Calculated properties

| compound | symmetry | case | functional | remark | result |
|---|---|---|---|---|---|
| cyclo[C(CHO)CHCHCHCH]_ad + O_ad → cyclo[C(CO)CHCHCHCH]_ad + OH_ad on the (100) surface of Ir | - | - | r²SCAN+rVV10//rev-vdW-DF2 | not checked against measurements | reaction energy (each species adsorbed separately) -0.21 eV |
| O(2×1)/Mo(110) with threefold-hollow adsorption at θ_O = 0.5 | - | Co atom (in C12H10Co2O6; bonded to 4 C and Co, and to 2 Mo of the surface) of reacted dicobalt hexacarbonyl tert-butylacetylene (rearranged), at a coverage of 0.55/nm² | RPBE ΔSCF on r²SCAN+rVV10 geometries | its lab check passed, but had no case like this; its calibration, in a metal, may not carry over; other products may be lower; less sure for a transition metal in a compound | core-level Co 2p3/2 binding energy (from the Fermi level, calibrated to one measured line) 779.84 eV |
| near-interface V_O, a-Al₂O₃ on bixbyite In₂O₃(001) | - | 4.1 Å from interface 2 in a-Al₂O₃, coordinated by 3 Al | HISS | one site in one model; one charge is only metastable; the same calculation in HSE06 missed its lab check | transition level above valence band of bixbyite In2O3 (+1/0) 4.55 eV |
| V_N–F complex near the Si₃N₄/polar Al₀.₂₅Ga₀.₇₅N interface | - | within amorphous Si₃N₄, 1.2 Å from interface 1 (Al₀.₂₅Ga₀.₇₅N (0001), metal face, against Si₃N₄) | DFT-HSE06 | one site in one model | net spin moment (charge state +2) 0.00 μB; length of the F atom's shortest bond, to Si (charge state +2) 1.674 Å; intrinsic atomic orbital (IAO) charge of the F atom (charge state +2) -0.47 e |
| surface step Ru(acac)2(CO)₂* → Ru(CH₃C(O)CHC(CH₂)O)(acac)(CO)₂* + H* on a slab of Ru(0001) carrying 13.2 preadsorbed Al atoms per nm² | - | 1.59 nm² cell, acac: acetylacetonate | optB88-vdW//rev-vdW-DF2 | the same calculation in rev-vdW-DF2 missed its lab check on clean surfaces' barriers; the surface itself rearranges; the search may have missed a lower arrangement of the layer | activation barrier from the adsorbed reactant 1.46 eV |
| layered h-AlN (constrained flat) with 18.8 cat.% Mg and charge-compensating nitrogen vacancies (6.25% of N sites) | - | fully relaxed, single Al₃₉Mg₉N₄₅ SQS | r²SCAN+rVV10 | - | effective coordination number of Al 4.4; mean bond length of Al 1.940 Å; effective coordination number of Mg 4.1; mean bond length of Mg 2.041 Å; effective coordination number of N 4.6; mean bond length of N 1.953 Å |
| OH(ads) → H(ads) + O(ads) on Mo₃Si(110) (Si termination) with 11.8 O nm⁻² preadsorbed | - | in-plane cell area 1.35 nm² | harmonic transition-state theory on r²SCAN+rVV10//rev-vdW-DF2 | the same calculation in rev-vdW-DF2 missed its lab check on clean surfaces' barriers; the surface itself rearranges; the layer has a lower arrangement that the search missed; the layer rearranges into a higher form than its reference, and a lower one may exist | log10 of the forward rate constant in s⁻¹ (200 °C) -0.3; log10 of the forward rate constant in s⁻¹ (300 °C) 1.9; log10 of the forward rate constant in s⁻¹ (400 °C) 3.5 |
| bulk Fe crystal | Im-3m | etch reaction Fe(s) + 2 HCl(g) + 2 CO(g) → FeCl2(CO)2(g) + H2(g) | rev-vdW-DF2//r²SCAN+rVV10 | not checked against measurements | overall reaction energy per atom removed -0.84 eV |
| α-cristobalite SiO2(101) with 4.9 single silanols per nm² | - | band of the Si-O stretch of OH bonded to Si (2 modes per cell) at the reacting site after the step Hf-O-H* + InMe3 → Hf-O-InMe2* + CH4 (earlier: HfCl4 binds at O-H and loses Cl as HCl, then H2O replaces the grafted group's Cl with OH, releasing HCl (three times)), 1.6 nm² cell | DFT-PBEsol | the product may have lower forms | mean length of the stretching bonds 1.622 Å |
| amorphous HfO₂ surface model (OH coverage = 6.7 nm⁻²) | - | band of the symmetric Hf-O stretch of O bonded to two Hf (one mode per cell) at the reacting site after the step O-H* + O-HfCl3* → (O)2HfCl2* + HCl (earlier: HfCl4 binds at O-H and loses Cl as HCl), in-plane cell area of 1.2 nm² | r²SCAN+rVV10 | not checked against measurements; one small patch, and a learned potential made the glass; the product may have lower forms | infrared intensity (per cell, field normal to the surface) 57 km/mol |
| amorphous indium gallium zinc oxide with an atomic ratio of In:Ga:Zn = 1:4:1 | - | O atom (bonded to 1 In, 1 Ga and 2 Zn; 3.53 Å from the defect) at interstitial H (charge -1; as a hydroxyl; nearest metals Ga at 2.4 Å, Zn at 2.4 Å, Ga at 2.5 Å, Ga at 2.5 Å and In at 2.8 Å) | HSE06 on r²SCAN geometries | such values missed their lab check; a learned potential made the glass; metals trap two of the electrons, and in HSE06 such forms are almost never as stable as charge +1 | quadrupole coupling C_Q of ¹⁷O 4.18 MHz |
| amorphous indium gallium zinc oxide with an atomic ratio of In:Ga:Zn = 1:1:4 | - | O atom (of a hydroxyl; neighbours Zn at 1.98 Å (which has 3 O), Zn at 2.01 Å (4 O), Zn at 2.15 Å (5 O); H at 1.002 Å; 1.0 Å from the defect) at interstitial H (charge -1; as a hydroxyl; nearest metals Zn at 2.3 Å, Zn at 2.7 Å, Zn at 2.7 Å, Ga at 2.8 Å and In at 2.8 Å) | HSE06 ΔSCF on r²SCAN geometries | a learned potential made the glass; metals trap two of the electrons, and in HSE06 such forms are almost never as stable as charge +1; includes a lasting rearrangement of the glass; without the cell's charged background, about 0.2 eV higher per unit of positive charge | core-level O 1s binding-energy shift (relative to its element's mean in the defect-free film) 0.87 eV |
| non-crystalline Ga-Zn oxide of metal composition Ga:Zn = 5:1 | - | O atom (bonded to 2 Ga and 1 Zn; 3.76 Å from the defect) at interstitial H (charge +1; as a hydroxyl; nearest metals Ga at 2.4 Å, Ga at 2.4 Å, Ga at 2.8 Å, Zn at 2.9 Å and Ga at 3.0 Å) | HSE06 on r²SCAN geometries | such values missed their lab check; a learned potential made the glass | quadrupole coupling C_Q of ¹⁷O 6.36 MHz |
| bare β-Si3N4(0001) | - | F atom (bonded to Si; the higher in binding energy of 2 such) of intact adsorbed SiF4, coverage 0.67 per nm² | HSE06 ΔSCF on r²SCAN+rVV10 geometries | its lab check passed, but had no case like this; the surface is metastable, as it has a lower form; partly dissociated, with a bond stretched by over 18%; at best metastable, as a reacted form is lower | core-level F 1s binding energy (from the vacuum level of the adsorbate-free surface, calibrated to one measured line) 693.32 eV |
| gas-phase ion-pair formation e⁻ + ScH(tBu)2 → Sc(tBu)2⁺ (rearranged) + H⁻ + e⁻ | - | - | B2GP-PLYP-D3(BJ)//ωB97X-D3(BJ) | not checked against measurements | thermochemical threshold energy at 0 K 7.49 eV |
| HfZrO₄ | Pc | Ga_Hf-Y_Hf associate, polar orthorhombic phase, Hf and Zr in alternate (001) planes, charge -1, spin 1/2, about C1 symmetry, nucleus: O with 1 Hf at 2.05 Å, 1 Ga at 2.10 Å, 1 Zr at 2.19 Å and 1 O at 2.33 Å, 2.33 Å from the atom with the most spin | DD-PBE0 on HSE06 geometries | a lower, rearranged state exists | isotropic ¹⁷O hyperfine coupling a -49.7 MHz; axial ¹⁷O hyperfine coupling b (A∥ = a + 2b) -47.8 MHz; quadrupole coupling eQVzz/h of ¹⁷O -4.13 MHz; net spin on the atom (in its Voronoi cell) 0.292 electrons |
| ZrC | Fm3̄m | Mo diffusion by exchange with a vacancy, occupying the Zr lattice site, associated with a missing Zr atom | PBEsol on r²SCAN geometries | the same calculation in r2SCAN missed its lab check; a lower path may be missing | activation energy of diffusion at a fixed vacancy concentration 4.99 eV |
| 4H-SiC/SiO₂ heterostructure formed on the polar faces | - | Si atom (bonded to 3 C at 1.87 to 2.01 Å; 1.8 Å from the defect's centre; 3.5 Å into the 4H-SiC from the interface at the Si face (0001) of 4H-SiC) at a C vacancy (charge 0; 3.8 Å into the 4H-SiC from the interface at the Si face (0001) of 4H-SiC) in a stack | DFT-HSE06 | one small model of the interface | intrinsic-atomic-orbital (IAO) charge of Si (ground state) 0.79 e |
| single Zr atom adsorbed on a free-standing 1H-MoS₂ monolayer containing one substitutional Re at one Mo site | - | - | r²SCAN+rVV10 | this method missed its lab check | energy relative to the free atom (at the transition state for passing through) -1.60 eV; energy relative to bulk Zr (at the transition state for passing through) 4.36 eV; energy relative to an adatom on the pristine sheet (at the transition state for passing through) 1.36 eV |
| clean GaN(101̄0) | - | ordered monolayer of the alcohol C18H38O (R-OH → RO* + H*, R = octadecyl, H* on a surface anion), surface density 4.06 molecules per nm², 2 in each cell | rev-vdW-DF2 | - | number of gauche bonds in the tails 0 per cell; mean number of bonds to the surface 1 per molecule; mean bond length from the molecule's O to the surface's Ga 1.85 Å |
| solution-phase equilibrium [Y(NO₃)(H₂O)₇]²⁺ ⇌ [Y(NO₃)(OH)(H₂O)₅]⁺ + H⁺ + H₂O (solvent: water) | - | ligand, in any protonation state: nitrate | DLPNO-CCSD(T)/CBS//B3LYP-D4 plus ωB97M-V/SMD solvation with no outer waters and a literature proton hydration energy | the same calculation in ωB97M-V/SMD missed its lab check; the method's mean absolute error on like measurements is 4.4 log units | pKa at 25 °C 6.4 |
| BN | F-43m | Be on B's site next to a vacancy of N, charge -1, spin 1/2, about Cs symmetry, nucleus: B with 3 N at 1.54 to 1.57 Å, with the most spin | DFT-HSE06 | - | quadrupole coupling eQVzz/h of ¹¹B -0.91 MHz; field-gradient asymmetry η 0.47; net spin on the atom (in its Voronoi cell) 0.514 electrons; net s spin on the atom (in its PAW sphere) 0.066 electrons; net p spin on the atom (in its PAW sphere) 0.280 electrons |
| a single Na adatom on bare tetragonal W2N(001), of the β-Mo2N type | - | - | r²SCAN+rVV10 | this method missed its lab check on metal adatoms; the slab's magnetism may be an artefact; the surface is metastable, as it has a lower form | adsorption energy from the free atom (negative if bound) -1.845 eV |
| Al8SbAs7 | F-43m | interstitial N, an ordered alloy | DFT-HSE06 | a lower state may be missing; this method missed its lab check | transition level above valence band (+1/0) 0.23 eV; transition level below conduction band (+1/0) 1.44 eV; transition level above valence band (0/-1) 1.17 eV; transition level below conduction band (0/-1) 0.49 eV; transition level above valence band (-1/-3) 1.20 eV; transition level below conduction band (-1/-3) 0.46 eV |
| monoclinic ZrO2 | P21/c | F on O's site next to Ti on Zr's site, in its lowest form at each charge | DFT-r2SCAN | not checked against measurements | relaxation volume (charge 0) -3.7 Å³ |
| cubic Y2O3 | Ia-3 | Bi on Y's site, charge +2, on the Y site with 6 O at 2.28 Å, atom: Bi with 6 O at 2.14 Å, part of the defect | HSE06 ΔSCF on r²SCAN geometries | such values missed their lab check, which had only other elements; the frozen core may make Bi's shifts too large | core-level Bi 4f binding-energy shift (relative to Bi on Y's site at charge 0) 1.29 eV |
| zinc-blende GaAs | - | point defect Ptᵢ, charge +1, spin 1/2, about C1 symmetry, nucleus: Pt with 3 As at 2.36 to 2.62 Å and 3 Ga at 2.43 to 2.73 Å, part of the defect, 2.36 Å from the atom with the most spin | DFT-HSE06 | transition-metal guests' couplings missed their lab check; much of the isotropic part may be the PAW potential's error; the orbital term is left out, and may be large | isotropic ¹⁹⁵Pt hyperfine coupling a -489 MHz |
| second intermediate in the aqueous cleavage of the Si-O bond of Si(CH3)2-O in the ring Si(CH3)2O(SiH2O) (a cluster model of a low-k organosilicate) by HF with H3O⁺ | - | 3 further explicit waters, etchant at 1 mol/L, its parts already together, associative path; at this point: adduct | B3LYP-D4/C-PCM | - | Si-O distance (bond to the leaving group) 1.844 Å; Si-F distance (new bond) 1.780 Å; angle between the new bond and the bond to the leaving group 83 degrees |
| diamond cubic Si | - | B_Si-Crᵢ associate, total spin moment of 4 μB in the +1 charge state and 5 μB in the 0 charge state | DD-r²SCAN | - | transition level above valence band (+1/0) 0.08 eV; transition level below conduction band (+1/0) 1.07 eV |
| amorphous indium gallium zinc oxide with an atomic ratio of In:Ga:Zn = 5:1:3 | - | In atom (bonded to 5 O at 2.07 to 2.25 Å), defect-free quenched configuration #6 | HSE06 on r²SCAN geometries | such values missed their lab check, which had only other elements; a learned potential made the glass | quadrupole coupling C_Q of ¹¹⁵In -127 MHz |
| substitutional F at the Σ5(310)[001] symmetric tilt grain boundary in fcc Cu | - | 1 F atom per 0.20 nm² of GB, loaded normal to the GB at 0 K, lateral dimensions fixed, 40-site bicrystal, minimum width 3.6 Å, GB spacing 12 Å, strain relative to the clean bicrystal length, tension positive | DFT-r2SCAN | - | normal stress (at 0% strain) 1.2 GPa; normal stress (at 3% strain) 6.0 GPa; normal stress (at 6% strain) 9.9 GPa; normal stress (at 9% strain) 11.7 GPa; normal stress (at 12% strain) 12.9 GPa |
| hydrolysis of the Si–O bond in the SiO₂ cluster model Si(OSiH₃)F₂-OSiH₃ by H2O in aqueous solution | - | 1 extra explicit H2O, pure water, associative mechanism | LC-ωPBE-D3(BJ)/SMD//B3LYP-D4 | this method missed its lab check | Gibbs energy of the product complex relative to the separated reactants (25 °C) 27.3 kJ/mol |